Relaxed structures from a DFT study of interstitial He at the perfect 60° dislocation in Si (Fd-3m)

They can include metastable forms and reference structures, such as a clean host or a free molecule. Learned potentials proposed many of the starting structures, and made any amorphous part.

The defect in the dipole's cell (HeSi576), relaxed in r2SCAN:
577
Lattice="18.2425 -18.9558 -1.0481 21.6862 18.9558 0.6063 0 0 15.3992" pbc="T T T"
Si 23.824 -0.401 -0.183
Si 25.963 0.443 -0.199
Si 17.63 -2.762 -0.062
He 29.491 -1.101 -0.14
Si 19.816 -16.202 0.008
Si 22.103 -15.406 0.021
Si 20.05 -6.723 0.05
Si 22.262 -5.926 0.049
Si 15.481 -3.596 0.006
Si 22.111 -3.56 -0.034
Si 24.319 -2.739 -0.015
Si 15.474 -15.436 0.064
Si 15.633 -13.083 0.133
Si 22.268 -13.039 0.07
Si 17.839 -12.251 0.087
Si 24.542 -12.28 0.111
Si 17.889 -9.891 0.106
Si 24.587 -9.889 0.108
Si 20.101 -9.087 0.081
Si 13.502 -6.828 0.144
Si 26.828 -6.682 0.123
Si 15.644 -5.948 0.086
Si 29.1 -3.443 0.149
Si 11.3 -3.177 0.142
Si 13.543 -9.145 0.174
Si 26.841 -9.099 0.168
Si 29.089 -5.848 0.194
Si 11.344 -9.871 0.342
Si 10.893 -0.929 0.33
Si 31.561 -2.708 0.358
Si 32.204 -0.353 0.437
Si 9.128 -6.139 0.482
Si 38.788 -0.426 0.51
Si 34.48 0.389 0.513
Si 6.913 -6.778 0.604
Si 9.145 -3.854 0.587
Si 34.939 2.728 0.725
Si 4.989 -2.745 0.755
Si 30.797 3.866 0.899
Si 33.028 6.781 0.878
Si 5.432 -0.41 0.968
Si 7.708 0.309 1.038
Si 1.139 0.412 0.972
Si 30.813 6.148 1.001
Si 8.399 2.617 1.132
Si 28.596 9.873 1.141
Si 29.01 1.028 1.156
Si 10.842 3.284 1.341
Si 10.841 5.737 1.296
Si 26.431 6.836 1.342
Si 13.09 9.049 1.315
Si 26.394 9.151 1.311
Si 24.3 13.072 1.348
Si 28.626 3.254 1.356
Si 17.679 5.908 1.432
Si 24.296 5.939 1.395
Si 13.096 6.625 1.359
Si 19.889 6.707 1.431
Si 19.837 9.071 1.4
Si 15.345 9.852 1.374
Si 22.047 9.878 1.376
Si 15.393 12.246 1.371
Si 22.096 12.237 1.394
Si 17.665 13.015 1.412
Si 24.456 15.423 1.417
Si 15.625 2.722 1.495
Si 22.313 2.748 1.541
Si 17.833 3.543 1.514
Si 24.463 3.585 1.472
Si 17.833 15.384 1.46
Si 20.117 16.186 1.474
Si 13.978 -0.459 1.673
Si 20.542 -0.414 1.727
Si 27.205 -0.284 1.739
Si 16.117 0.385 1.662
Si 22.718 0.405 1.734
Si 18.752 -15.399 1.944
Si 18.76 -3.569 1.879
Si 25.554 -3.495 1.941
Si 14.378 -2.808 1.926
Si 20.944 -2.761 1.868
Si 16.515 -16.238 1.967
Si 18.926 -13.039 2.001
Si 21.166 -12.239 1.996
Si 21.219 -9.871 2.006
Si 16.796 -9.097 2.036
Si 23.458 -9.083 2.022
Si 16.739 -6.744 2.011
Si 23.422 -6.701 1.986
Si 18.924 -5.929 1.967
Si 25.658 -5.885 2.023
Si 12.365 -3.905 2.046
Si 27.806 -2.621 1.985
Si 14.575 -12.261 2.066
Si 14.612 -9.924 2.095
Si 27.973 -9.934 2.113
Si 30.236 -6.653 2.149
Si 12.437 -6.187 2.122
Si 32.524 -5.901 2.25
Si 31.146 0.72 2.248
Si 10.237 -9.158 2.306
Si 32.659 -3.518 2.296
Si 10.231 -6.859 2.367
Si 34.995 -2.768 2.35
Si 35.488 -0.432 2.433
Si 8.125 -2.95 2.547
Si 37.76 0.38 2.452
Si 5.864 -5.959 2.552
Si 5.938 -3.633 2.648
Si 33.953 3.617 2.667
Si 10.846 -0.897 2.776
Si 31.751 2.938 2.755
Si 34.055 5.947 2.773
Si 2.184 -0.396 2.897
Si 4.474 0.405 2.936
Si 8.568 -0.668 2.959
Si 4.949 2.741 2.993
Si 29.714 6.838 2.978
Si 29.697 9.139 3.038
Si 7.297 3.461 3.059
Si 7.417 5.851 3.093
Si 9.708 6.589 3.198
Si 11.967 9.878 3.228
Si 25.305 9.946 3.229
Si 12.151 2.621 3.322
Si 14.288 5.87 3.306
Si 27.541 6.079 3.254
Si 16.523 6.686 3.345
Si 23.191 6.729 3.319
Si 16.484 9.065 3.309
Si 23.136 9.084 3.295
Si 18.722 9.856 3.325
Si 18.774 12.225 3.335
Si 25.342 12.27 3.26
Si 21.013 13.028 3.33
Si 25.561 2.796 3.414
Si 14.399 3.489 3.384
Si 21.178 3.557 3.446
Si 27.631 3.76 3.392
Si 21.008 5.916 3.363
Si 21.189 15.389 3.388
Si 23.431 16.222 3.371
Si 12.692 0.303 3.502
Si 18.996 2.746 3.461
Si 17.225 -0.426 3.63
Si 19.388 0.399 3.622
Si 23.933 -0.39 3.68
Si 26.103 0.484 3.673
Si 22.115 -3.555 3.813
Si 17.638 -2.768 3.795
Si 24.331 -2.739 3.836
Si 19.817 -16.197 3.858
Si 15.461 -15.432 3.9
Si 22.101 -15.395 3.87
Si 22.269 -13.03 3.919
Si 17.838 -12.252 3.935
Si 20.101 -9.085 3.929
Si 20.052 -6.72 3.896
Si 15.642 -5.957 3.941
Si 22.265 -5.923 3.896
Si 15.491 -3.602 3.851
Si 11.222 -2.997 3.856
Si 15.628 -13.077 3.971
Si 24.544 -12.269 3.958
Si 17.889 -9.891 3.954
Si 24.592 -9.877 3.956
Si 26.849 -9.081 4.016
Si 13.513 -6.871 4.049
Si 26.841 -6.656 3.971
Si 29.092 -5.771 4.032
Si 29.085 -3.319 3.977
Si 13.543 -9.182 4.053
Si 11.337 -9.903 4.197
Si 31.507 -2.641 4.184
Si 32.041 -0.296 4.195
Si 9.137 -6.094 4.319
Si 34.39 0.409 4.32
Si 6.923 -6.751 4.446
Si 9.137 -3.796 4.411
Si 38.798 -0.431 4.364
Si 5.014 -2.746 4.621
Si 34.918 2.734 4.558
Si 33.014 6.744 4.736
Si 1.127 0.419 4.816
Si 30.802 3.784 4.766
Si 5.532 -0.421 4.858
Si 30.8 6.084 4.861
Si 7.877 0.288 4.976
Si 8.432 2.623 4.993
Si 28.599 9.898 4.986
Si 26.417 6.878 5.141
Si 26.39 9.185 5.133
Si 10.857 3.292 5.2
Si 10.848 5.741 5.151
Si 24.297 5.944 5.239
Si 13.1 6.624 5.214
Si 13.093 9.045 5.172
Si 15.347 9.849 5.229
Si 22.048 9.878 5.228
Si 15.396 12.24 5.229
Si 22.097 12.239 5.247
Si 24.305 13.07 5.211
Si 15.615 2.721 5.342
Si 28.716 2.993 5.326
Si 24.45 3.587 5.326
Si 17.675 5.904 5.284
Si 19.888 6.704 5.284
Si 19.837 9.07 5.252
Si 17.667 13.011 5.264
Si 17.839 15.377 5.315
Si 24.471 15.423 5.281
Si 20.118 16.183 5.324
Si 22.304 2.752 5.384
Si 17.83 3.537 5.365
Si 13.846 -0.505 5.497
Si 16.013 0.373 5.497
Si 22.72 0.409 5.548
Si 20.556 -0.415 5.556
Si 18.765 -3.572 5.732
Si 20.948 -2.763 5.718
Si 27.25 -0.321 5.674
Si 16.501 -16.233 5.81
Si 18.745 -15.402 5.793
Si 21.163 -12.242 5.847
Si 23.418 -6.706 5.836
Si 18.932 -5.931 5.818
Si 12.293 -3.738 5.809
Si 25.545 -3.509 5.795
Si 14.381 -2.813 5.763
Si 18.922 -13.042 5.851
Si 14.592 -12.275 5.922
Si 21.216 -9.873 5.856
Si 16.801 -9.096 5.887
Si 23.456 -9.087 5.873
Si 16.748 -6.741 5.862
Si 12.388 -6.063 5.938
Si 25.653 -5.893 5.875
Si 27.793 -2.641 5.855
Si 14.629 -9.949 5.954
Si 27.975 -9.921 5.961
Si 30.23 -6.619 5.985
Si 10.24 -9.143 6.145
Si 32.518 -5.873 6.089
Si 32.638 -3.479 6.121
Si 10.222 -6.841 6.205
Si 34.985 -2.757 6.188
Si 35.452 -0.418 6.243
Si 31.364 0.656 6.221
Si 37.742 0.385 6.283
Si 5.881 -5.953 6.408
Si 8.187 -2.949 6.42
Si 29.087 0.89 6.405
Si 5.982 -3.624 6.512
Si 33.997 3.623 6.533
Si 31.811 2.938 6.632
Si 34.071 5.95 6.629
Si 2.163 -0.391 6.728
Si 4.434 0.418 6.746
Si 4.949 2.748 6.835
Si 29.707 6.852 6.813
Si 8.769 -0.725 6.916
Si 7.297 3.478 6.9
Si 7.418 5.864 6.938
Si 29.7 9.152 6.876
Si 9.708 6.601 7.046
Si 27.571 3.9 7.133
Si 27.5 6.183 7.059
Si 23.142 9.085 7.145
Si 11.964 9.901 7.071
Si 25.321 9.924 7.088
Si 25.359 12.259 7.116
Si 12.153 2.589 7.181
Si 14.396 3.477 7.238
Si 14.286 5.861 7.16
Si 21.016 5.914 7.213
Si 16.519 6.681 7.197
Si 23.199 6.73 7.169
Si 16.482 9.06 7.161
Si 18.719 9.854 7.176
Si 18.771 12.222 7.187
Si 21.009 13.026 7.181
Si 21.182 15.387 7.239
Si 23.417 16.228 7.214
Si 18.999 2.744 7.311
Si 25.563 2.794 7.252
Si 21.182 3.553 7.3
Si 17.225 -0.421 7.445
Si 12.755 0.276 7.425
Si 23.825 -0.403 7.516
Si 19.402 0.397 7.452
Si 25.964 0.442 7.504
Si 17.63 -2.763 7.637
Si 19.817 -16.2 7.708
Si 22.104 -15.402 7.721
Si 20.05 -6.723 7.749
Si 22.262 -5.927 7.748
Si 15.48 -3.598 7.705
Si 22.11 -3.561 7.665
Si 24.318 -2.74 7.684
Si 15.478 -15.432 7.764
Si 15.634 -13.081 7.833
Si 22.271 -13.034 7.77
Si 17.84 -12.25 7.787
Si 24.546 -12.272 7.81
Si 17.89 -9.891 7.805
Si 24.594 -9.878 7.807
Si 20.101 -9.086 7.78
Si 13.5 -6.831 7.844
Si 26.844 -6.652 7.821
Si 15.643 -5.95 7.785
Si 29.097 -3.307 7.838
Si 11.3 -3.178 7.842
Si 13.54 -9.149 7.873
Si 26.851 -9.078 7.867
Si 29.097 -5.762 7.886
Si 11.341 -9.879 8.041
Si 31.538 -2.635 8.05
Si 10.893 -0.93 8.03
Si 32.223 -0.323 8.144
Si 9.128 -6.14 8.181
Si 38.786 -0.424 8.21
Si 34.498 0.397 8.214
Si 6.913 -6.779 8.302
Si 9.145 -3.855 8.286
Si 34.944 2.733 8.426
Si 4.99 -2.744 8.455
Si 30.793 3.846 8.592
Si 33.024 6.771 8.577
Si 5.432 -0.409 8.667
Si 7.708 0.31 8.738
Si 1.138 0.414 8.672
Si 30.809 6.132 8.699
Si 8.399 2.618 8.832
Si 28.596 9.872 8.839
Si 29.042 0.922 8.851
Si 28.637 3.172 9.035
Si 10.843 3.286 9.041
Si 10.842 5.739 8.995
Si 26.433 6.832 9.032
Si 13.089 9.054 9.014
Si 26.395 9.148 9.005
Si 24.299 13.075 9.049
Si 17.68 5.906 9.132
Si 24.297 5.936 9.094
Si 13.095 6.628 9.059
Si 19.89 6.707 9.131
Si 19.838 9.07 9.1
Si 15.344 9.858 9.073
Si 22.047 9.878 9.075
Si 22.096 12.238 9.094
Si 15.39 12.255 9.071
Si 17.664 13.019 9.112
Si 24.456 15.425 9.117
Si 15.626 2.72 9.194
Si 22.311 2.747 9.24
Si 17.834 3.542 9.214
Si 24.461 3.581 9.173
Si 17.829 15.389 9.161
Si 20.115 16.188 9.174
Si 13.978 -0.46 9.373
Si 20.544 -0.415 9.426
Si 16.118 0.384 9.361
Si 22.72 0.404 9.434
Si 27.186 -0.294 9.455
Si 18.752 -15.399 9.645
Si 18.759 -3.569 9.579
Si 25.547 -3.499 9.642
Si 14.379 -2.809 9.625
Si 20.944 -2.762 9.568
Si 16.515 -16.238 9.669
Si 18.926 -13.039 9.701
Si 21.166 -12.239 9.695
Si 21.219 -9.871 9.705
Si 16.796 -9.097 9.735
Si 23.457 -9.082 9.722
Si 16.739 -6.744 9.711
Si 23.421 -6.702 9.685
Si 18.924 -5.929 9.666
Si 25.656 -5.886 9.722
Si 12.365 -3.906 9.746
Si 27.789 -2.61 9.699
Si 14.575 -12.261 9.766
Si 14.612 -9.924 9.794
Si 27.975 -9.926 9.81
Si 30.231 -6.627 9.835
Si 12.436 -6.188 9.822
Si 32.519 -5.883 9.944
Si 10.237 -9.159 10.004
Si 32.637 -3.494 9.984
Si 34.984 -2.762 10.047
Si 31.164 0.715 9.967
Si 10.231 -6.86 10.066
Si 35.49 -0.43 10.138
Si 8.126 -2.95 10.246
Si 37.761 0.381 10.155
Si 5.864 -5.959 10.251
Si 5.939 -3.633 10.347
Si 33.953 3.616 10.369
Si 10.847 -0.897 10.475
Si 31.749 2.941 10.46
Si 34.055 5.947 10.473
Si 2.184 -0.395 10.597
Si 4.474 0.406 10.636
Si 8.568 -0.668 10.658
Si 4.95 2.742 10.693
Si 29.716 6.836 10.673
Si 29.697 9.138 10.735
Si 7.297 3.463 10.759
Si 7.418 5.854 10.792
Si 27.544 6.071 10.936
Si 9.708 6.594 10.896
Si 11.964 9.895 10.92
Si 25.305 9.946 10.924
Si 12.151 2.621 11.021
Si 14.289 5.87 11.004
Si 16.523 6.686 11.043
Si 23.191 6.729 11.017
Si 16.484 9.065 11.006
Si 23.137 9.084 10.993
Si 18.722 9.857 11.024
Si 18.773 12.225 11.033
Si 25.343 12.27 10.958
Si 21.013 13.029 11.029
Si 25.559 2.793 11.117
Si 14.399 3.488 11.082
Si 21.178 3.557 11.146
Si 27.63 3.751 11.052
Si 21.008 5.915 11.062
Si 21.189 15.39 11.087
Si 23.431 16.223 11.07
Si 12.693 0.303 11.201
Si 18.996 2.745 11.161
Si 17.226 -0.426 11.329
Si 19.389 0.399 11.322
Si 23.932 -0.391 11.383
Si 26.102 0.482 11.389
Si 22.112 -3.556 11.514
Si 17.639 -2.768 11.494
Si 24.328 -2.741 11.537
Si 19.817 -16.197 11.558
Si 15.46 -15.432 11.601
Si 22.101 -15.396 11.57
Si 22.269 -13.03 11.619
Si 17.838 -12.252 11.634
Si 20.101 -9.086 11.628
Si 20.051 -6.721 11.596
Si 15.643 -5.955 11.641
Si 22.265 -5.924 11.596
Si 15.491 -3.601 11.551
Si 11.222 -2.997 11.555
Si 15.628 -13.077 11.671
Si 24.543 -12.27 11.657
Si 17.888 -9.891 11.653
Si 24.592 -9.878 11.655
Si 26.848 -9.082 11.715
Si 13.515 -6.868 11.748
Si 26.84 -6.657 11.67
Si 29.091 -5.773 11.732
Si 29.081 -3.322 11.681
Si 13.547 -9.178 11.753
Si 11.341 -9.896 11.896
Si 31.503 -2.642 11.894
Si 32.04 -0.297 11.916
Si 9.137 -6.094 12.018
Si 34.389 0.409 12.027
Si 6.923 -6.751 12.144
Si 9.137 -3.796 12.11
Si 38.798 -0.431 12.065
Si 5.014 -2.746 12.32
Si 34.916 2.735 12.262
Si 33.02 6.754 12.435
Si 1.127 0.419 12.517
Si 30.811 3.807 12.467
Si 5.532 -0.422 12.557
Si 30.806 6.101 12.56
Si 7.878 0.288 12.675
Si 8.432 2.623 12.692
Si 28.599 9.897 12.683
Si 10.848 5.741 12.849
Si 26.419 6.876 12.827
Si 26.391 9.183 12.825
Si 10.857 3.292 12.899
Si 24.297 5.946 12.938
Si 13.1 6.625 12.908
Si 13.092 9.047 12.861
Si 15.346 9.85 12.922
Si 22.048 9.878 12.926
Si 15.394 12.241 12.919
Si 22.097 12.239 12.946
Si 24.306 13.068 12.909
Si 15.615 2.721 13.041
Si 28.706 3.058 13.004
Si 24.451 3.59 13.028
Si 17.676 5.905 12.983
Si 19.888 6.705 12.983
Si 19.837 9.07 12.951
Si 17.666 13.012 12.961
Si 17.837 15.378 13.009
Si 24.471 15.422 12.98
Si 20.117 16.183 13.021
Si 22.305 2.753 13.084
Si 17.83 3.537 13.064
Si 13.847 -0.504 13.196
Si 16.013 0.374 13.197
Si 22.717 0.41 13.249
Si 20.555 -0.415 13.256
Si 18.765 -3.572 13.433
Si 20.947 -2.762 13.418
Si 27.267 -0.319 13.387
Si 16.5 -16.234 13.51
Si 18.744 -15.403 13.493
Si 21.162 -12.243 13.547
Si 23.417 -6.708 13.536
Si 18.932 -5.93 13.517
Si 12.293 -3.736 13.509
Si 25.543 -3.511 13.495
Si 14.381 -2.811 13.463
Si 18.921 -13.042 13.551
Si 14.594 -12.273 13.622
Si 21.215 -9.874 13.555
Si 16.802 -9.095 13.586
Si 23.454 -9.089 13.572
Si 16.748 -6.74 13.562
Si 12.389 -6.06 13.638
Si 25.652 -5.897 13.575
Si 27.797 -2.669 13.569
Si 14.63 -9.947 13.654
Si 27.974 -9.928 13.659
Si 30.233 -6.641 13.677
Si 10.241 -9.139 13.845
Si 32.52 -5.889 13.785
Si 32.652 -3.5 13.815
Si 10.222 -6.837 13.905
Si 34.99 -2.762 13.885
Si 35.45 -0.421 13.947
Si 31.343 0.676 13.929
Si 37.741 0.384 13.985
Si 5.882 -5.954 14.107
Si 8.187 -2.949 14.12
Si 29.061 0.996 14.078
Si 5.982 -3.625 14.212
Si 33.996 3.629 14.234
Si 31.808 2.95 14.337
Si 34.073 5.955 14.33
Si 2.164 -0.392 14.427
Si 4.435 0.417 14.446
Si 4.948 2.747 14.534
Si 29.706 6.86 14.514
Si 8.769 -0.726 14.616
Si 7.297 3.476 14.599
Si 7.416 5.861 14.637
Si 29.701 9.158 14.576
Si 9.707 6.596 14.744
Si 27.561 3.933 14.832
Si 27.493 6.209 14.758
Si 23.142 9.086 14.844
Si 11.967 9.886 14.765
Si 25.324 9.919 14.786
Si 25.361 12.255 14.814
Si 12.153 2.59 14.879
Si 14.395 3.479 14.936
Si 14.285 5.863 14.857
Si 21.016 5.914 14.913
Si 16.519 6.681 14.894
Si 23.2 6.732 14.868
Si 16.482 9.061 14.857
Si 18.719 9.854 14.875
Si 18.771 12.221 14.884
Si 21.009 13.025 14.879
Si 21.181 15.386 14.936
Si 23.417 16.226 14.913
Si 18.999 2.746 15.011
Si 25.566 2.798 14.952
Si 21.183 3.554 14.999
Si 17.224 -0.42 15.145
Si 12.755 0.277 15.124
Si 19.401 0.398 15.152
